Simulation summary

r²SCAN run on tetragonal Mo4Mn (I4/m) finished: ρλ figure of merit along the worst transport axis = 15.8 ×10⁻¹⁶ Ω m²
r²SCAN run on tetragonal CaAg3Au (I4mm) finished: ρλ figure of merit along the worst transport axis = 20.6 ×10⁻¹⁶ Ω m²
r²SCAN run on tetragonal Ti4MoC4 (I4/m) finished: ρλ figure of merit along the worst transport axis = 16.9 ×10⁻¹⁶ Ω m²
r2SCAN+rVV10 run on rhombohedral Zr3TaSe8 (R-3m) finished: ρλ figure of merit along the worst transport axis = 95.5 ×10⁻¹⁶ Ω m²
r²SCAN run on tetragonal V7Mo3Cr2 (I4/mmm) finished: ρλ figure of merit along the worst transport axis = 14.5 ×10⁻¹⁶ Ω m², transport spin polarization Pt = 10 %
r²SCAN run on tetragonal V3CrCo12 (P4/mmm) finished: ρλ figure of merit along the worst transport axis = 16.0 ×10⁻¹⁶ Ω m², transport spin polarization Pt = -38 %
r²SCAN run on monoclinic Sr2Rh2Ga (C2/c) finished: ρλ figure of merit along the worst transport axis = 31.3 ×10⁻¹⁶ Ω m²
r²SCAN run on tetragonal Ni5SbAs (P4/mmm) finished: ρλ figure of merit along the worst transport axis = 11.9 ×10⁻¹⁶ Ω m², transport spin polarization Pt = 23 %
r²SCAN run on monoclinic CaPtGaSn (C2/m) finished: ρλ figure of merit along the worst transport axis = 24.4 ×10⁻¹⁶ Ω m²
r²SCAN run on orthorhombic CaCoB4 (Pbam) finished: ρλ figure of merit along the worst transport axis = 60.6 ×10⁻¹⁶ Ω m²
r²SCAN run on Zr5Ga3 (P63/mcm) finished: ρλ figure of merit along the worst transport axis = 36.2 ×10⁻¹⁶ Ω m², transport spin polarization Pt = -2 %
r2SCAN+rVV10 run on monoclinic CaAu2Bi2 (P2_1/m) finished: ρλ figure of merit along the worst transport axis = 96.9 ×10⁻¹⁶ Ω m²